Computed values

formula  space group  functional  total magnetic moment per atom [Bohr magnetons per atom]
V$_{2}$OBr$_{4}$  C2/c, monoclinic  r2SCAN+U+rVV10  0.00
AgClF  Pmmn, orthorhombic  r2SCAN+rVV10  0.00